Computed values

Li2PbPBi [P4mm] by PET-MAD-S 1.6 (machine-learned potential) -> enthalpy of formation -0.21 eV/atom
LaYCuO4 [Aem2] by DFT-PBE -> enthalpy of formation -2.59 eV/atom
Cd2B2O5 [P-1] by DFT-PBE -> enthalpy of formation -1.85 eV/atom
Ge2Bi2SeTe4 [Cm, no. 8] by DFT-PBEsol -> enthalpy of formation -0.12 eV/atom